| Formula | Symmetry | Case | Method | Result |
|---|---|---|---|---|
| trigonal InScN2 | P3m1 | (4,4) superlattice | r2SCAN meta-GGA | electron effective mass m* 0.22 m_e |
| orthorhombic InHf | Pnma | - | DFT (PBEsol) | cell parameter a 7.536 angstrom; unit-cell parameter b 4.086 angstrom; cell parameter along the c axis 5.687 angstrom; crystallographic density Dx 11.13 g/cm³; nearest-neighbor distance averaged over all atoms 2.826 angstrom; mean separation ⟨d⟩ between hafnium and its 7 closest neighbors 2.988 angstrom |